{"formula": "C2H2 on partially silylated alpha-cristobalite SiO2(101) with 2.4 OSiMe3 and 2.4 OH per nm²", "case": "coverage 0.61 per nm², reacted: C3H5 (with CH3 from the surface, on Si)", "xc": "RPBE-D3//r2SCAN+rVV10", "remark": "not checked against measurements; one of several forms of this termination; other products may be lower", "reactive adsorption energy from the gas (negative if exothermic) [eV]": -1.87}